{"formula": "TcTaLaO6", "sg": "F-43m, #216", "xc": "r²SCANh", "saturation magnetization [T]": 0.00}